H interstitial in the interfacial region of HfO2 on Ga-terminated (001) GaAs, 2.5 Å into the GaAs from interface 2, the lower cation-terminated (001) face of GaAs against HfO2, bonded to 1 As at charge +1, bonded to 1 Ga at charge -1; HSE06 hybrid DFT (remark: one site in one model; this method missed its lab check); disproportionation energy U_eff for 2 D^q → D^(q+1) + D^(q−1), q = 0: -0.95 eV
an N vacancy near the interface of SiO2 on GaN(1-100), 0.5 Å into the GaN from interface 1, at a site bonded to 3 Ga + 1 Si; TASK (remark: one site in one model; the same calculation in HSE06 missed its lab check); disproportionation energy U_eff for 2 D^q → D^(q+1) + D^(q−1), q = -2: 0.60 eV
interstitial O near the interface of amorphous HfO2 on amorphous SiO2, 2.1 Å into the amorphous HfO2 from interface 2, bonded to 1 Hf + 1 Si at charge 0, bonded to 2 Hf + 1 Si at charge -2; r2SCAN meta-GGA (remark: one site in one model; the defect moves or rebonds away from this site; its depth differs with its charge; the same calculation in HSE06 missed its lab check); disproportionation energy U_eff for 2 D^q → D^(q+1) + D^(q−1), q = -1: -0.24 eV
silicon vacancy (V_Si) in the vicinity of the Si(001)-Si2N2O interface, 0.9 Å into the Si from interface 2, at a site bonded to 1 N + 1 O + 2 Si; HISS (remark: one site in one model; its rebonding leaves an atom further out short of a bond; a broken-symmetry spin state; the same calculation in HSE06 missed its lab check); disproportionation energy U_eff for 2 D^q → D^(q+1) + D^(q−1), q = +1: 0.32 eV
Al vacancy near the interface of SiO2 on polar Al0.25Ga0.75N surfaces, 3.9 Å into the Al0.25Ga0.75N from interface 2, the N face, (000-1), of Al0.25Ga0.75N against SiO2, at a site bonded to 4 N; TASK (remark: one site in one model; the defect moves or rebonds away from this site; not converged with the cell's size; a broken-symmetry spin state; the same calculation in HSE06 missed its lab check); disproportionation energy U_eff for 2 D^q → D^(q+1) + D^(q−1), q = +2: -0.65 eV; disproportionation energy U_eff for 2 D^q → D^(q+1) + D^(q−1), q = +1: 0.04 eV
interstitial hydrogen near the interfaces of a Hf0.5Zr0.5O2/SiO2 bilayer dielectric on Si(001), 3.1 Å into the amorphous Hf0.5Zr0.5O2 from interface 2, the first interface of SiO2 with Hf0.5Zr0.5O2, bonded to 1 O at charge +1, bonded to 2 Hf + 1 Zr at charge -1; r2SCAN meta-GGA (remark: one site in one model; the H stays a proton, with its electrons on the stack's own atoms; the same calculation in HSE06 missed its lab check); disproportionation energy U_eff for 2 D^q → D^(q+1) + D^(q−1), q = 0: -0.92 eV
interstitial O defect in the near-interface region of a SiO2/4H-SiC(11-20) stack, 1.0 Å into the amorphous SiO2 from interface 2, bonded to 2 Si at charge +2, bonded to 2 Si at charge -2; HSE06 hybrid DFT (remark: one site in one model; its rebonding leaves an atom further out short of a bond; this method missed its lab check); disproportionation energy U_eff for 2 D^q → D^(q+1) + D^(q−1), q = -1: -1.36 eV
an As vacancy near the interface of HfO2 on In-terminated InAs(001), 5.0 Å into the InAs from interface 1, the upper cation-terminated (001) face of InAs against HfO2, at a site bonded to 4 In; r2SCAN meta-GGA (remark: one site in one model; the same calculation in HSE06 missed its lab check); disproportionation energy U_eff for 2 D^q → D^(q+1) + D^(q−1), q = +2: -0.56 eV; disproportionation energy U_eff for 2 D^q → D^(q+1) + D^(q−1), q = +1: 0.97 eV; disproportionation energy U_eff for 2 D^q → D^(q+1) + D^(q−1), q = 0: -0.26 eV; disproportionation energy U_eff for 2 D^q → D^(q+1) + D^(q−1), q = -1: 0.57 eV
oxygen vacancy (V_O) close to the interface between amorphous HfO2 and amorphous Al2O3, 4.1 Å into the amorphous HfO2 from interface 1, at a site bonded to 3 Hf; r2SCAN meta-GGA (remark: one site in one model; not converged with the cell's size; a lower structure may be missing; the same calculation in HSE06 missed its lab check); disproportionation energy U_eff for 2 D^q → D^(q+1) + D^(q−1), q = +1: 0.26 eV
a Ga vacancy near the interface of pseudomorphic Al0.25Ga0.75N on GaN(0001), 1.6 Å into the GaN from interface 2, the N face, (000-1), of GaN against Al0.25Ga0.75N, at a site bonded to 4 N; r2SCAN meta-GGA (remark: one site in one model; the defect moves or rebonds away from this site; the same calculation in HSE06 missed its lab check); disproportionation energy U_eff for 2 D^q → D^(q+1) + D^(q−1), q = +3: 0.89 eV
a Ga vacancy near the interface of Si3N4 on the polar faces of Al0.25Ga0.75N, 3.9 Å into the Al0.25Ga0.75N from interface 2, the N face, (000-1), of Al0.25Ga0.75N against Si3N4, at a site bonded to 4 N; HSE06 hybrid DFT (remark: one site in one model; a nearby site is lower; a lower state of another sort isn't counted; the defect moves or rebonds away from this site; not converged with the cell's size; this method missed its lab check); disproportionation energy U_eff for 2 D^q → D^(q+1) + D^(q−1), q = -2: 0.70 eV
O_i near the a-SiO2/a-InGaZnO4 interface, 5.7 Å into the amorphous InGaZnO4 from interface 1, bonded to 1 In + 1 O + 1 Zn at charge +2, bonded to 2 Ga + 1 In + 1 Zn at charge -2; HISS (remark: one site in one model; the defect moves or rebonds away from this site; its depth differs with its charge; the same calculation in HSE06 missed its lab check); disproportionation energy U_eff for 2 D^q → D^(q+1) + D^(q−1), q = 0: 1.51 eV
silicon vacancy (V_Si) in the vicinity of the Si(001)-Al2O3 interface, 4.6 Å into the Si from interface 2, the lower (001) face of Si against Al2O3, at a site bonded to 4 Si; r2SCAN meta-GGA (remark: one site in one model; a nearby site is lower; a lower state of another sort isn't counted; the same calculation in HSE06 missed its lab check); disproportionation energy U_eff for 2 D^q → D^(q+1) + D^(q−1), q = 0: 0.63 eV
N_O point defect close to the interface of amorphous Al2O3 on amorphous InGa3Zn2O8, 0.2 Å into the amorphous InGa3Zn2O8 from interface 1, at a site bonded to 1 Al + 1 Ga + 1 Zn; HSE06 hybrid DFT (remark: one site in one model; includes a wider rearrangement of the stack; not converged with the cell's size; this method missed its lab check); disproportionation energy U_eff for 2 D^q → D^(q+1) + D^(q−1), q = +1: -0.26 eV
near-interface P_In in an Al2O3/InP(001) stack with an In-terminated InP surface, 3.0 Å into the InP from interface 1, the upper cation-terminated (001) face of InP against Al2O3, at a site bonded to 4 P; TASK (remark: one site in one model; includes a wider rearrangement of the stack; not converged with the cell's size; the same calculation in HSE06 missed its lab check); disproportionation energy U_eff for 2 D^q → D^(q+1) + D^(q−1), q = +1: -0.25 eV
W on Ga's site near the interface of amorphous Al2O3 on amorphous InGaZnO4, 0.6 Å into the amorphous InGaZnO4 from interface 2, at a site bonded to 5 O; HSE06 hybrid DFT (remark: one site in one model; not converged with the cell's size; an unsure charge correction); disproportionation energy U_eff for 2 D^q → D^(q+1) + D^(q−1), q = +2: 0.31 eV; disproportionation energy U_eff for 2 D^q → D^(q+1) + D^(q−1), q = +1: 0.00 eV
O vacancy near the interface of amorphous HfO2 on one-layer WSe2, 5.2 Å into the amorphous HfO2 from interface 1, at a site bonded to 4 Hf; HSE06+D3(BJ) (remark: one site in one model; a nearby site is lower; a lower state of another sort isn't counted; a lower structure may be missing; this method missed its lab check); disproportionation energy U_eff for 2 D^q → D^(q+1) + D^(q−1), q = +1: -0.17 eV
an interstitial O2 molecule in amorphous Ga-Zn oxide (Ga:Zn = 2:1), at a site beside a void where it rests at charge 0 as a triplet O2 molecule, with O bonded to no metal, and O bonded to no metal; HSE06 (relaxed in HSE06) (remark: a learned potential made the glass; not checked against measurements, and a related check on crystals missed; one site in one model); effective two-electron correlation energy (U_eff): -0.36 eV
oxygen vacancy near the interface of germanium (001) with GeO2, 0.4 Å into the amorphous GeO2 from interface 1, at a site bonded to 2 Ge; TASK (remark: one site in one model; not converged with the cell's size; the same calculation in HSE06 missed its lab check); disproportionation energy U_eff for 2 D^q → D^(q+1) + D^(q−1), q = +1: -0.21 eV
La_Si near the Si4O5N2/Si(001) interface, 1.5 Å into the amorphous Si4O5N2 from interface 2, at a site bonded to 1 N + 3 O; r2SCAN meta-GGA (remark: one site in one model; the same calculation in HSE06 missed its lab check); disproportionation energy U_eff for 2 D^q → D^(q+1) + D^(q−1), q = 0: 0.67 eV
O-vacancy defect close to the Al2O3 (amorphous)/ZnO(11-20) heterointerface, 0.8 Å into the amorphous Al2O3 from interface 2, at a site bonded to 2 Al + 1 Zn; HSE06 hybrid DFT (remark: one site in one model; includes a wider rearrangement of the stack; not converged with the cell's size; a lower structure may be missing; this method missed its lab check); disproportionation energy U_eff for 2 D^q → D^(q+1) + D^(q−1), q = +1: -1.42 eV
silicon vacancy (V_Si) in the vicinity of the Si(001)-HfO2 interface, 4.6 Å into the Si from interface 2, the lower (001) face of Si against HfO2, at a site bonded to 4 Si; HISS (remark: one site in one model; the same calculation in HSE06 missed its lab check); disproportionation energy U_eff for 2 D^q → D^(q+1) + D^(q−1), q = +1: 0.23 eV
N on Si's site near the interface of pseudomorphic Si0.75Ge0.25 on Si(001), 2.4 Å into the Si0.75Ge0.25 from interface 1, at a site bonded to 4 Si; HISS (remark: one site in one model; the same calculation in HSE06 missed its lab check); disproportionation energy U_eff for 2 D^q → D^(q+1) + D^(q−1), q = 0: 0.71 eV
O_i near the a-HfO2/a-InGa3Zn2O8 interface, 0.1 Å into the amorphous HfO2 from interface 2, bonded to 1 In + 2 O at charge +2, bonded to 2 Ga + 1 In + 1 Zn at charge -2; TASK (remark: one site in one model; the defect moves or rebonds away from this site; the same calculation in HSE06 missed its lab check); disproportionation energy U_eff for 2 D^q → D^(q+1) + D^(q−1), q = -1: -1.19 eV